DFT results

| Formula | Case | Method | Remark | Log10 of the backward rate constant in s⁻¹ (300 °C, per site at unit coverages) |
|---|---|---|---|---|
| HCOOH* dissociation to CHOH* + O* on O/Mo(110) with an initial coverage of 10.7 O atoms/nm² | 1.12 nm² surface supercell | harmonic transition-state theory on rev-vdW-DF2 | this method missed its lab check on clean surfaces' barriers; the layer has a lower arrangement that the search missed; the barrier may be far too high, as the path may not begin at the reactant's lowest pose; counts from the reactant's rearranged layer; the top may be too high, as its layer is in a higher form than the reactant's | -6.4 |
| the reaction (CH3)3CN* → CH3C(CH2)(CH3)N* + H* on Si-terminated tetragonal MoSi2(112) | - | harmonic transition-state theory on optB88-vdW//rev-vdW-DF2 | the same calculation in rev-vdW-DF2 missed its lab check on barriers; the surface itself rearranges | -6.6 |
| the reaction CH2C(CH)CH2* → CH2C(C)CH2* + H* on Ru(10-15) | - | harmonic transition-state theory on optB88-vdW//rev-vdW-DF2 | the same calculation in rev-vdW-DF2 missed its lab check on barriers | 5.6 |